Calculated properties

crystal	space group	system	theory	remark	result
Ru_3 adsorbed on Si(100)-(2×1) with every dimer terminated as OH–Si–Si–H and all OH ends on the same side of the row	-	lowest energy found, reactions with the surface allowed	rev-vdW-DF2	the same calculation in r2SCAN+rVV10 missed its lab check; an atom lies within the surface; it reacts with the surface, and a lower structure may well be missing	energy gain per atom on clustering of isolated adatoms (positive if clustering is favourable) 0.45 eV; E<sub>form</sub> per atom (vs. bulk metal) 1.27 eV; energy released per atom on forming the adsorbed cluster from free gas-phase atoms (positive if exothermic) 5.89 eV
InMe3 adsorbed on hydroxylated wurtzite ZnO(0001), with 5.6 bridging OH per nm²	-	coverage 0.92 per nm², reacted: split into InC2H6 (on O) and CH3 (on Zn), 1 In-C bond opened	HSE06-D3//r2SCAN+rVV10	not checked against measurements; the slab has an unscreened polarization field; other products may be lower	adsorption energy with surface reaction, referenced to the gas-phase molecule (exothermic negative) -2.29 eV
the reaction Ti(CH3CH(CH3)O)3* → Ti(CH3CH(CH3)O)2* + CH3CH(CH3)O* on Al-terminated γ-TiAl(110)	-	-	r2SCAN+rVV10//rev-vdW-DF2	the same calculation in rev-vdW-DF2 missed its lab check; the energy of spin polarization is rev-vdW-DF2's; the program warned about an electronic state; the slab's lower magnetic state isn't used	transition-state energy relative to the adsorbed reactant 1.05 eV
cubic gallium arsenide	F-43m	Ti solute atom at an Ga lattice site, coherent TB on (111),, rotation twin, q = +1	PBEsol on rescaled r2SCAN geometries (VASP)	not checked against measurements; uncertain by about 0.005 eV from the potential step across the fault	dopant segregation energy at the site closest to the fault plane, taken from the side of the polar fault with the lower dopant energy, negative values meaning segregation is favored -0.080 eV
splitting of SnF(g) into atomic tin and atomic fluorine	-	-	r2SCAN-D4//ωB97X-D3(BJ)	not checked against measurements; an atom's spin-orbit lowering may be too small	bond dissociation energy at 0 K 4.98 eV
W_Hf in free-standing monolayer 1T-HfSe<sub>2</sub>	-	-	HSE	such values missed their lab check	(2+/+) CTL above the VBM -0.29 eV; (2+/+) CTL below the CBM 1.65 eV; vacuum-aligned ε(+2/+1) -6.42 eV; (+/0) CTL above the VBM 0.16 eV; (+/0) CTL below the CBM 1.20 eV; vacuum-aligned ε(+1/0) -5.98 eV
hydroxylated (-111) surface of monoclinic HfO<sub>2</sub> with 2.3 terminal and 2.3 bridging OH groups per nm²	-	F atom (bonded to Mo; F-Mo 1.83 Å; one of 2 alike) of intact adsorbed MoF6, adsorbed at a surface density of 0.76 × 10¹⁴ per cm²	PBEsol ΔSCF on r2SCAN+rVV10 geometries	not checked against measurements; partly dissociated, with a bond stretched by over 18%	F 1s core-electron binding energy shift (ΔCEBE) relative to F bound to Mo in an isolated MoF<sub>6</sub> molecule -3.07 eV
reaction [Ti(C<sub>2</sub>H<sub>3</sub>O<sub>2</sub>)(OH)<sub>3</sub>(H<sub>2</sub>O)] + C<sub>2</sub>H<sub>4</sub>O<sub>2</sub> ⇌ [TiO(C<sub>2</sub>H<sub>3</sub>O<sub>2</sub>)<sub>2</sub>(H<sub>2</sub>O)<sub>2</sub>] + H<sub>2</sub>O in aqueous solution	-	ligand, in any protonation state: acetate	ωB97M-V/SMD//B3LYP-D4 with 12 explicit outer waters	not checked against measurements, and ωB97M-V/SMD's mean absolute error on binding constants is 1.8 log units	log10 equilibrium constant (25 °C) 3.5; Δ<sub>r</sub>G⦵(25 °C) -19.8 kJ mol⁻¹
individual Ir adatom on Ru(0001) at +1.5% (tensile) in-plane biaxial strain	-	-	transition-state theory on PBEsol with r2SCAN+rVV10's prefactor	not checked against measurements	hopping rate per path in the easiest direction at 25 °C 42 s⁻¹; hopping rate per path in the easiest direction at 100 °C 6200 s⁻¹; hopping rate per path in the easiest direction at 250 °C 1.9e+06 s⁻¹; hopping rate per path in the easiest direction at 400 °C 4.4e+07 s⁻¹
amorphous SiO2 with 4.1 OH per nm²	-	reaction O-H* + MoF6 → O-MoF5* + HF at a full inhibitor layer of (dimethylamino)trimethylsilane (bound by SiMe3(NMe2) + H* → SiC3H9* + C2H7N; 2.8 per nm²), 1.45 nm² cell, gas at 10 Pa	transition-state theory on r2SCAN+rVV10	not checked against measurements; one patch of a glass that a learned potential made; the slab has a lower form; with estimated vibrations	lg(A/s⁻¹) for the forward reaction of the adsorbed reactant, T = 400 °C 12.4; log10 of the forward rate constant from the adsorbed state (s⁻¹) at 400 °C -1.0
first transition state in the aqueous cleavage of the Si-O bond of Si(OH)2-O in the ring Si(OH)2O(Si(OH)2O)2 (a cluster model of strained SiO2) by water (helped by H3PO4)	-	3 further explicit waters, etchant at 1 mol/L, associative path; at this point: Si-O forms	B3LYP-D4/C-PCM	-	Si-O bond distance (bond to the leaving group) 1.680 Å; magnitude of the unstable-mode frequency 107 cm-1; forming Si–O bond distance 2.283 Å; ∠(forming bond, bond to LG) 179 deg
amorphous InGaZnO<sub>4</sub>	-	O atom (bonded to 3 Ga; 2.53 Å from the defect) at an O vacancy holding one H (charge +1; as H on metal; the missing O was bonded to 1 In, 1 Ga and 1 Zn; nearest metals Zn at 1.9 Å, Ga at 2.0 Å, In at 2.2 Å, Ga at 2.6 Å and Ga at 2.9 Å)	r²SCAN	such values missed their lab check; a learned potential made the glass	electric quadrupole coupling constant C_Q of the O-17 nucleus 6.46 MHz; quadrupolar asymmetry parameter η<sub>Q</sub> 0.10
Pca2₁ ZrO<sub>2</sub> with 9.38% Ce on the cation sites	-	at zero stress, one Zr<sub>29</sub>Ce<sub>3</sub>O<sub>64</sub> SQS realization, spatially uniform switching, roles of polar and spacer layers exchanged	GGA-PBEsol	the same calculation in r2SCAN+rVV10 missed its lab check; real films switch at far lower fields	intrinsic coercive field for forward switching, from the steepest slope of the energy path 7.4 MV/cm; intrinsic coercive field from the maximum slope of the switching path, backward 6.8 MV/cm
gas-phase dissociative ionization e⁻ + SiCl2(OiPr) → SiCl(OiPr)⁺ + Cl + 2 e⁻	-	-	r2SCAN-D4//ωB97X-D3(BJ)	not checked against measurements	0 K thermochemical threshold energy 11.58 eV
Ru in place of one Ir atom in the top plane of the stepped Ir(211) surface	-	-	rev-vdW-DF2	-	Ru z-coordinate relative to the top atoms of the clean slab (positive towards vacuum) -0.01 Å; Ru off-centering distance 0.01 Å; nearest Ru–Ir separation 2.60 Å; Bader charge of the ruthenium atom 0.24 e; largest shift in a host atom's position 0.02 Å
gas-phase protolysis MnCp2 + N2H4 → Mn(NH2NH)Cp + CpH	-	-	PW6B95-D3(BJ)//ωB97X-D3(BJ)	the same calculation in ωB97M-V missed its lab check on transition metals' reaction enthalpies; a ground state's spin is unsure	enthalpy of reaction at 298 K 86.2 kJ mol⁻¹
perovskite cell of 4 SrTiO<sub>3</sub> units with 1 of its titanium atoms replaced by hafnium	-	(110) epilayer with +2% biaxial strain, sp. gr. P1	LDA	not checked against measurements; for one orientation of the dopants	E(strained) − E(stress-free) 40.1 meV per formula unit; average biaxial stress (+ tensile, − compressive) 5.5 GPa
interstitial C at the (112)[1-10] symmetric tilt grain boundary in C11b WSi2	-	one solute atom per 0.82 nm²	r²SCAN	not checked against measurements	segregation energy of the most favorable segregation site, with respect to an interstitial site in bulk WSi<sub>2</sub> (negative for binding) -2.29 eV
reaction SiI<sub>2</sub>CH<sub>2</sub>CHCH<sub>2</sub>* → CH<sub>2</sub>CHCH<sub>2</sub>* + SiI<sub>2</sub>* on Ni-terminated δ-Ni<sub>2</sub>Si(100) (axes b < a < c)	-	-	harmonic transition-state theory on r2SCAN+rVV10//rev-vdW-DF2	the same calculation in rev-vdW-DF2 missed its lab check on barriers; a bond is so stretched that an adsorbate may be little more than its pieces	log10 of the reverse reaction rate per site in s⁻¹ at unit coverages and 300 °C 6.4
gas-phase reaction Ta(CF3)Cl4 → Ta(CF3)Cl3 + Cl	-	-	a collision-limit estimate on CCSD(T)//PBE0-D3(BJ)	not checked against measurements	log10(k∞,max/s⁻¹) at 200 °C -22.2; log10(k∞,max/s⁻¹) at 300 °C -15.3; log10(k∞,max/s⁻¹) at 400 °C -10.5
gaseous Ta(NtBu)(OH)3	-	name: (tert-butylimido)trihydroxotantalum	r2SCAN-D4//ωB97X-D3(BJ)	not checked against measurements; the ion is at best metastable	EA_ad -0.31 eV; negative-ion vertical detachment energy 1.03 eV
nitrogen–silicon neutral-atom pair in isolation	-	lowest state found, E(AB) − E(A) − E(B)	scalar-relativistic CCSD(T)	not checked against measurements; the basis may hold a barely bound electron too tightly	pair potential V(r) at r = 0.15 Å 3889.1 eV
amorphous Al<sub>2</sub>O<sub>3</sub> with 7.2×10¹⁴ OH/cm²	-	inhibitor layer of FC6H4NH2 (bound by FC6H4NH2 + OH* → C6H5NF* + H2O), 1.11 nm² surface unit cell, packing density 0.9 molecules/nm²	r2SCAN+rVV10	one patch of a glass that a learned potential made; the slab has a lower form	van der Waals surface coverage 0.36; diameter of the widest gap between adsorbed molecules 7.2 Å; mean thickness of the molecular layer, from the surface to each molecule's top atom 1.6 Å
a free-standing (01-12) film of 6 cation layers cut from α (corundum, R-3c) Ga2O3	-	indexed on a 5.0 × 5.0 × 13.4 Å cell, bare	r2SCAN+rVV10	this method missed its lab check	deviation of the cation interplanar spacing d_1,2 from its bulk value (planes indexed from the surface, averaged over the two film surfaces) -10.0 %; deviation of the cation interplanar spacing d_2,3 from its bulk value (planes indexed from the surface, averaged over the two film surfaces) 3.2 %; deviation of the cation interplanar spacing d_3,4 from its bulk value (planes indexed from the surface, averaged over the two film surfaces) -2.4 %